Calculated properties

An O atom (bonded to 2 In and 1 Ga; 2.80 Å from the defect) at an O vacancy (charge 0; the missing O was bonded to 3 In and 1 Ga; nearest metals In at 1.5 Å, Ga at 1.8 Å, In at 2.6 Å, In at 2.7 Å and Ga at 3.2 Å) in InGaZnO4 (amorphous, low density, 5.53 g/cm³) was studied in LAK on r2SCAN geometries (remark: such values missed their lab check; a learned potential made the glass; includes a lasting rearrangement of the glass), where its ¹⁷O quadrupole coupling constant (C_Q) equals 6.14 MHz.